* CH3CH* + O* -> CH3C* + OH* on Ni (111): optB88-vdW//rev-vdW-DF2 (remark: the same calculation in rev-vdW-DF2 missed its lab check) ΔE‡ from the separately adsorbed reactants 1.13 eV
* *SiClCH3 → *SiCH3 + *Cl on the Ni/Si-terminated NiSi(111) facet: harmonic transition-state theory on rev-vdW-DF2 (remark: this method missed its lab check on barriers) log10(k_1/s⁻¹), forward step, T = 200 °C 9.6, log10(k_1/s⁻¹), forward step, T = 300 °C 10.1, log10(k_1/s⁻¹), forward step, T = 400 °C 10.5, base-10 logarithm of the per-site reverse rate constant in s⁻¹ at 300 °C and unit coverages 2.5
* slab model of the antipolar orthorhombic Pbca Hf0.5Zr0.5O2 (001) surface (free-standing, 2 cation layers), indices defined for lattice constants 10.0, 5.2, 5.1 Å, hafnium and zirconium occupying alternate planes, nothing adsorbed: r2SCAN+rVV10 (remark: not checked against measurements; the film left that phase as it relaxed, and what it became depends on the search) ECN of cation layer 1 from the higher-vacuum-level face 4.7, ECN of cation layer 2 from the higher-vacuum-level face 4.8
* outward F diffusion at Cu(111), initial state: most stable subsurface site down to 2.15 Å, final state: most stable surface site, 2.0 F atoms nm⁻²: BEEF-vdW + harmonic transition-state theory on rescaled rev-vdW-DF2 geometries and vibrations (remark: not checked against measurements; almost no barrier, so only a formal rate) log₁₀ rate constant (s⁻¹) at 200 °C 13.0, log₁₀ rate constant (s⁻¹) at 300 °C 13.0, log₁₀ rate constant (s⁻¹) at 400 °C 13.0
* gas-phase reaction In(Me-amd)3 → In(Me-amd)2 + Me-amd, Me-amd: N,N'-dimethylacetamidinato: a collision-limit estimate on ωB97M-V//PBE0-D3(BJ) (remark: not checked against measurements) log10 of the upper limit to the high-pressure-limit rate constant (s⁻¹) at 200 °C -15.7, log10 of the upper limit to the high-pressure-limit rate constant (s⁻¹) at 300 °C -9.4, log10 of the upper limit to the high-pressure-limit rate constant (s⁻¹) at 400 °C -4.9
* the gas-phase dissociative electron attachment e⁻ + Te(OH)(OMe) → Te(OMe)⁻ + OH: CCSD(T)//ωB97X-D3(BJ) (remark: not checked against measurements) thermodynamic threshold (T = 0 K) 1.02 eV
* β-Si3N4(0001) with 6.0 OH/nm² and 6.0 NH/nm², reaction O-H* + MoO2Cl2 → O-MoO2Cl* + HCl at a full inhibitor layer of bis(dimethylamino)dimethylsilane (bound by SiMe2(NMe2)2 + H* → SiC4H12N* + C2H7N; 2.0 per nm²), surface cell area 1.50 nm²: optB88-vdW//r2SCAN+rVV10 (remark: not checked against measurements; the slab has a lower form) ΔE_r for forming the adsorbed products from the non-interacting reactants 0.30 eV, net reaction energy with reactants and products at infinite separation 0.61 eV
* IrF6 + HN(CH3)2 → Ir(N(CH3)2)F5 + HF (protonolysis, gas phase): PW6B95-D3(BJ)//ωB97X-D3(BJ) (remark: the same calculation in ωB97M-V missed its lab check on activation energies; strong spin-orbit coupling is left out) enthalpic barrier on the quartet potential energy surface at 298 K with respect to infinitely separated reactants 15.7 kJ/mol
* gaseous ScCl2(OMe), name: dichloro(methoxo)scandium: ωB97M-V//ωB97X-D3(BJ) scandium 3d content of the orbital containing the added electron in the relaxed negative ion 55 %, scandium 4s content of the orbital containing the added electron in the relaxed negative ion 30 %, fraction of the excess-electron orbital not spanned by the occupied free-atom shells at the anion equilibrium geometry 15 %, RMS radius of the excess-electron orbital in the relaxed anion 1.8 angstrom
* decomposition of Ti(CH3)2* into Ti(CH3)* + CH3* on the Si-terminated (021) facet of TiSi2 in the C49 structure (cell axes a < c < b): r2SCAN+rVV10//rev-vdW-DF2 (remark: the same calculation in rev-vdW-DF2 missed its lab check; a bond is so stretched that an adsorbate may be little more than its pieces; the path may not begin at the reactant's pose; DFT didn't follow the whole path) reaction barrier measured from the adsorbed reactant 0.19 eV
* thermal ALD of Ru on Ru(10-15) using Ru(acac)3 and Al(CH3)3, doses: 10 Pa for 2 s then 100 Pa for 10 s, with 5 s purges, acac: acetylacetonate: a mean-field microkinetic model on optB88-vdW//rev-vdW-DF2 (worse than guessing on published processes) (remark: this model missed its lab check; every site acts as a step edge in the model; the precursor already loosens a ligand as it lands; the model has no sink for the precursor's carbon, so any that stays limits growth; no growth of Ru, with solid C favoured; that may be false, as this functional puts deposition too far uphill) net Ru GPC at 100 °C 0.00 atoms/nm², net Ru GPC at 200 °C 0.00 atoms/nm², net Ru GPC at 300 °C 0.00 atoms/nm², net Ru GPC at 400 °C 0.00 atoms/nm²
* indium phosphide, magnesium incorporated on the indium sublattice, -1 charge state, 1 × 10²⁰ defects per cm³, excluding phonon scattering by free carriers: HSE06 (partly with r2SCAN force constants) + T-matrix and Boltzmann transport (remark: the same calculation in r2SCAN missed its lab check on dopants that give free carriers; the defect's scattering is probably a little low; the change in the bonds probably reaches beyond the atoms calculated) lattice contribution to thermal conductivity at room temperature including boundary scattering with L_b = 20 nm 4.05 W/m-K, lattice contribution to thermal conductivity at room temperature including boundary scattering with L_b = 100 nm 9.33 W/m-K, lattice contribution to thermal conductivity at room temperature including boundary scattering with L_b = 1000 nm 20.4 W/m-K